Computed values

1. TiVFeCo [F-43m, #216], (1 1 0) face, slab thickness = 4.1 Å: BEEF-vdW (remark: doubtful: it includes the strain energy of another functional's geometry) surface energy per unit area 2.18 J/m²
2. RbKSc2S4 [P-6m2], Lu substituting for Sc, 1 in 8: HISS calculated max. energy gap near E$_F$ 3.364 eV, calculated highest occupied to lowest unoccupied eigenvalue gap 3.364 eV
3. TaWGe [P31m, #157], titanium at the tantalum position ($\mathrm{Ti_{Ta}}$), 1 out of 9: r²SCAN cell parameter a 7.051 Å, unit cell dimension c 3.320 Å, average distance from the dopant site to its 13 nearest neighbors 2.923 Å, ΔV$_{atom}$/V$_{atom}$ -0.186 %
4. PtPd$_2$Ge$_4$ [R-3m, #166], (11-20) face, slab thickness = 7.9 Å: HSE06 calculated band gap E$_g$ 0.00 eV
5. Ti$_2$MoCo [Fm-3m, #225], vanadium at the titanium position, 1 out of 16: r2SCAN+SOC density of states N(E) averaged over approximately E$_F$ ± 0.4 eV 0.832 states/eV per atom
6. KNaTa$_2$O$_6$ [Fm-3m, #225], barium at the potassium position ($\mathrm{Ba_{K}}$), 1 out of 4: r²SCAN (remark: doubtful) substitution energy -1.72 eV
7. Ag$_4$TeO$_5$ [I4/m, #87], (0 0 1) face, slab thickness = 7.8 Å: GGA-PBEsol surface energy per unit area 0.66 J/m²
8. ScNiAl [P-62m, #189], (10-10) face, slab thickness = 11.8 Å: r²SCAN electron work function 3.54 eV
9. MoSn$_5$ [I4/mcm, #140], (1 0 0) face, slab thickness = 10.7 Å: PET-OMat-S (machine-learned potential) surface energy per unit area 0.58 J/m²
10. CuAl$_5$ [Pmmm, #47], (1 1 0) face, slab thickness = 6.7 Å: LDA (remark: doubtful: it includes the strain energy of another functional's geometry) surface energy per unit area 0.98 J/m²
11. Ir$_2$Al$_8$Ge [C2/m, #12], (0 1 0) face, slab thickness = 21.4 Å: SevenNet-l3i5 (machine-learned potential) surface energy per unit area 1.21 J/m²
12. Sc$_6$Al$_2$O [Fm-3m, #225], (1 1 1) face, slab thickness = 5.1 Å: GGA-PBEsol surface energy per unit area 1.47 J/m²
13. LaTiGe$_3$ [P6$_3$/mmc, #194]: PBEsol+U density of states N(E) averaged over approximately E$_F$ ± 0.4 eV 0.320 states/eV per atom
14. Sr$_2$Ga$_3$ [Fdd2, #43], (1 0 0) face, slab thickness = 13.0 Å: r²SCAN average nearest-neighbor distance 2.831 Å, extent of the slab's atomic coordinates along the surface normal 12.25 Å, shortest interatomic distance 2.507 Å
15. TaRhGe [Pnma], (010) surface, 3.8 Å film: GGA-PBEsol calculated band gap E$_g$ 0.00 eV
16. Cu$_3$Ag$_3$Sn$_2$Sb$_2$ [Pm, #6]: GGA-PBEsol Debye temperature (elastic) 198.1 K